Calculated properties

compound & space group & system & functional & remark & result \\
\hline
Cu1 Te2 Ti6 & P-62m & (10-10)-oriented surface, film thickness 6.1 Å & HISS & - & DOS near EF (about ±0.2 eV) 0.687 states/eV per atom \\
As2 Be1 Mg1 P2 Si2 & C2 & - & optB86b-vdW & - & effective mass of electrons 0.39 m_e \\
Cu1 Nb1 Ru1 & I4mm & - & SevenNet-l3i5 (machine-learned potential) & without LO-TO splitting & maximum zone-center phonon frequency (no LO-TO splitting) 241 1/cm \\
MnNi5 & P-62m & (10-10) surface, 3.7 Å film & HSE06 hybrid DFT & doubtful: it includes the strain energy of another functional's geometry & surface energy γ 1.71 J/m² \\
Y2Ni2Te & P-6m2 & (11-20) surface, 6.0 Å film & HSE06 hybrid DFT & - & DOS near EF (about ±0.2 eV) 0.388 states/eV per atom \\
Ge4 Se1 Sn2 Te5 & P3m1 & - & DFT (PBEsol) & - & a-axis length 4.203 Å; c-axis lattice parameter 21.11 Å \\
Cd1 Hg4 Mg2 Te7 & R3m & neutral Vac_Mg defect (site 2 of 2), relative to the pure elements, supercell of 42 atoms & r2SCAN+SOC & doubtful: it includes the strain energy of another functional's geometry & defect formation energy 3.44 eV \\
Cl6 Cu2 Mo1 & R3 & 2D form, 1L nanosheet & r2SCAN+D3(BJ) & - & net magnetic moment μ 0.22 Bohr magnetons per atom \\